DFT results

At the scalar-relativistic PBE0 level, an isolated pair of neutral Mo and Lu atoms (lowest electronic state found, relative to the separate atoms) (remark: not checked against measurements) shows a V(r = 0.35 Å) of 9995.9 eV, a V(r = 0.4 Å) of 6843.1 eV, a V(r = 0.45 Å) of 4800.2 eV, a V(r = 0.5 Å) of 3380.3 eV, a V(r = 0.6 Å) of 1760.5 eV and a V(r = 0.7 Å) of 993.7 eV.